First-principles data

1. 4H-SiC, B on the Si site complexed with vanadium on the Si site, 4H polytype, charge -1, spin 1/2, on the hexagonal site of Si and the quasi-cubic site of Si, about C1 symmetry, nucleus: V with 4 C at 1.95 to 2.02 Å, part of the defect and with the most spin: HSE (remark: transition-metal guests' couplings missed their lab check; the orbital term is left out, and may be large) A_iso(⁵¹V) -63.3 MHz, vanadium-51 axial hyperfine parameter b (with A∥ = a + 2b) -82.8 MHz